DFT results

Fe on the Ga site adjacent to In on the Ga site (FeGa–InGa) in wurtzite GaN (P6_3mc) (charge +1, spin 2, about Cs symmetry, nucleus: Ga with 4 N at 1.93 to 1.99 Å, 3.24 Å from the atom with the most spin, mean of 2 alike) was studied in r2SCAN on HSE06 geometries (remark: the isotropic part lacks core polarization; in a test radical the isotropic part was over 25% off the all-electron value), where its A_iso(⁶⁹Ga) equals 12.5 MHz and its dipolar hyperfine coupling T(⁶⁹Ga) (A∥ = A_iso + 2T) equals 1.05 MHz. Li on the Ga site adjacent to Si on the Ga site (LiGa–SiGa) in beta-Ga2O3 (C2/m) (charge +1, spin 1, on the Ga site with 4 O at a mean 1.84 Å and the Ga site with 4 O at a mean 1.84 Å, about C1 symmetry, nucleus: Ga with 6 O at 1.93 to 2.07 Å, 2.03 Å from the atom with the most spin) was studied in DD-PBE0 on HSE06 geometries (remark: the isotropic part lacks core polarization), where its A_iso(⁶⁹Ga) equals -31.1 MHz and its dipolar hyperfine coupling T(⁶⁹Ga) (A∥ = A_iso + 2T) equals -0.41 MHz.